Simulation summary

PET-MAD-S 1.6 (machine-learned potential) gives ordered Hg₀.₅Zn₀.₅S₀.₅Se₀.₅ in R3m, #160 a min. optical phonon freq. at Γ (imag. as negative) of 34.20 1/cm.

SevenNet-0 (machine-learned potential) gives Co4HfZrSi4 in C2/m a min. optical phonon freq. at Γ (imag. as negative) of 77.12 1/cm.

PET-OMAD-S+D3(BJ) (machine-learned potential) predicts that wurtzite CuCl (-0.8% uniaxial strain along [1-100]) has a min. optical phonon freq. at Γ (imag. as negative) of 21.37 1/cm.

DFT-LDA predicts that ordered Ge₀.₂₅Si₀.₇₅ in R3m, #160 (+0.75% biaxial strain in the (0001) plane) has a min. optical phonon freq. at Γ (imag. as negative) of 95.12 1/cm.

SevenNet-l3i5 (machine-learned potential) gives Hf₅CN₄ in R3̄m, #166 a min. optical phonon freq. at Γ (imag. as negative) of 66.01 1/cm.

GFN1-xTB (tight binding) predicts that ordered In₀.₅Al₀.₅P in P4̄m2, #115 has a min. optical phonon freq. at Γ (imag. as negative) of 67.43 1/cm.

GFN1-xTB (tight binding) gives ordered Ge₀.₇₅Si₀.₂₅ in R3m, #160 (-1.5% biaxial strain in the (0001) plane) a min. optical phonon freq. at Γ (imag. as negative) of 56.03 1/cm.

DFT (PBEsol) gives tin sulfide (SnS) in Pnma, #62 (-2.4% biaxial strain in the (010) plane, other dimensions held) a min. optical phonon freq. at Γ (imag. as negative) of 39.31 1/cm.

DFT (PBEsol) predicts that a two-dimensional (2D) nanosheet of MoSeTe (+4.8% biaxial strain in its plane) has a min. optical phonon freq. at Γ (imag. as negative) of 133.5 1/cm.

SevenNet-0 (machine-learned potential) predicts that V₃As₂Se₃ in P6̄2m, #189 has a min. optical phonon freq. at Γ (imag. as negative) of -109.2 1/cm.

DFT (PBE) predicts that δ-WN has a min. optical phonon freq. at Γ (imag. as negative) of 449.1 1/cm.

PET-OMAD-S (machine-learned potential) predicts that ZnSiN₂ in P3m1, #156 has a min. optical phonon freq. at Γ (imag. as negative) of 174.1 1/cm.

SevenNet-0 (machine-learned potential) predicts that ordered CeSn₀.₅Si₀.₅O₄ in I4̄m2, #119 (+2% biaxial strain in the (110) plane) has a min. optical phonon freq. at Γ (imag. as negative) of 66.12 1/cm.

SevenNet-l3i5 (machine-learned potential) predicts that rock-salt LaAs in Fm-3m (+4.5% biaxial strain in the (001) plane, other dimensions held) has a min. optical phonon freq. at Γ (imag. as negative) of 41.40 1/cm.

SevenNet-l3i5 (machine-learned potential) gives ordered CaZr₀.₅Ti₀.₅O₃ in P4/mmm, #123 a min. optical phonon freq. at Γ (imag. as negative) of -212.7 1/cm.

SevenNet-l3i5 (machine-learned potential) gives lanthanum scandium oxide (La₃ScO₆) in R3, #146 a min. optical phonon freq. at Γ (imag. as negative) of 106.7 1/cm.

DFT (PBE) gives zirconium oxide (ZrO₂) in P4₂/nmc, #137 (+1.2% biaxial strain in the (001) plane) a min. optical phonon freq. at Γ (imag. as negative) of 30.80 1/cm, a mean electronic dielectric constant ε∞ of 5.512, a direction-averaged n(0) of 2.348 and a birefringence (ne − no) of -0.188. When ZrO2 (tetragonal, P42/nmc) is measured, the refractive index is 2.05 (film, visible region, approximate). When unstrained ZrO2 (baddeleyite, P21/c) is measured, the size of the birefringence is 0.07 (greatest minus least index). When unstrained ZrO2 (tetragonal, P42/nmc) is measured, the electronic permittivity is 4.9 (orientation average).

MACE-MPA-0 (machine-learned potential) gives WHfCN in R3m, #160 a min. optical phonon freq. at Γ (imag. as negative) of 53.64 1/cm.

CHGNet 0.3.0 (machine-learned potential) gives a two-dimensional (2D) nanosheet of Bi₂Se₂Te (-0.8% biaxial strain in its plane) a min. optical phonon freq. at Γ (imag. as negative) of 11.06 1/cm.

rigid-ion Morse (force field) gives Mg₂TiSiO₆ in R3, #146 a min. optical phonon freq. at Γ (imag. as negative) of 200.6 1/cm.

EAM (force field) predicts that Al2Cu in P-3m1 (+1.5% biaxial strain in the (11-20) plane) (remark: doubtful: it relaxed to a cell whose proportions differ from the given one's by over 8%) has a min. optical phonon freq. at Γ (imag. as negative) of 96.97 1/cm.

SevenNet-l3i5 (machine-learned potential) predicts that MoGeSi in P4/mmm, #123 has a min. optical phonon freq. at Γ (imag. as negative) of 115.0 1/cm.

DFT (PBEsol) predicts that ordered Mg₀.₅Cd₀.₂₅Zn₀.₂₅S in Pm, #6 has a min. optical phonon freq. at Γ (imag. as negative) of 52.42 1/cm.

DFT (PBEsol) gives barium lead bromide (BaPbBr₆) in R3̄m, #166 a min. optical phonon freq. at Γ (imag. as negative) of -26.96 1/cm.

PW91 gives lithium lead gallium telluride (Li₃PbGaTe₄) in P4̄3m, #215 a min. optical phonon freq. at Γ (imag. as negative) of 25.67 1/cm.

PET-OMat-S (machine-learned potential) gives zinc-blende CdO (+1.5% biaxial strain in the (001) plane) a min. optical phonon freq. at Γ (imag. as negative) of 299.4 1/cm.

DFT-LDA gives tin phosphide (Sn₃P₄) in P6₃/m, #176 a min. optical phonon freq. at Γ (imag. as negative) of -147.6 1/cm.

MACE-MPA-0 (machine-learned potential) predicts that Y2AlGaO6 in R3 has a min. optical phonon freq. at Γ (imag. as negative) of 124.8 1/cm.

DFT (PBEsol) gives the Pt-Bi compound PtBi in P6₃/mmc, #194 (on the lattice of PtSn) a min. optical phonon freq. at Γ (imag. as negative) of 96.21 1/cm.

MEAM (force field) gives fluorite-type PtAl₂ in Fm3̄m, #225 (+2% biaxial strain in the (001) plane, other dimensions held) a min. optical phonon freq. at Γ (imag. as negative) of 322.9 1/cm.

DFT (PBEsol) gives potassium thallium aluminum chloride (KTlAl₂Cl₈) in Cmmm, #65 a min. optical phonon freq. at Γ (imag. as negative) of -61.64 1/cm.

PET-OMAD-S (machine-learned potential) gives a two-dimensional (2D) nanosheet of NbSSe (+1.5% biaxial strain in its plane) a min. optical phonon freq. at Γ (imag. as negative) of 158.8 1/cm.